Simulation summary

- gallium mononitride, V_N-S_N pair, charge +1, spin 1/2, about C1 symmetry, nucleus: S with 4 Ga at 2.26 to 2.34 Å, part of the defect, 3.61 Å from the atom with the most spin: HSE ³³S nuclear quadrupole coupling constant -3.39 MHz, quadrupolar asymmetry parameter ηQ 0.32, spin density integrated over the atom's Voronoi cell 0.000 electrons, l = 1 component of the spin population in the atom's PAW sphere -0.002 electrons
- monoclinic hafnium dioxide (#14), Sn_Hf-S_O pair, charge -1, spin 1/2, on the O site with 3 Hf at a mean 2.08 Å, about C1 symmetry, nucleus: S with 1 Sn at 2.38 Å, 3 Hf at 2.39 to 3.06 Å and 1 O at 2.69 Å, part of the defect, 2.38 Å from the atom with the most spin: DD-PBE0 on HSE06 geometries (remark: this charge is never the stable one) ³³S nuclear quadrupole coupling constant -8.31 MHz, spin density integrated over the atom's Voronoi cell 0.151 electrons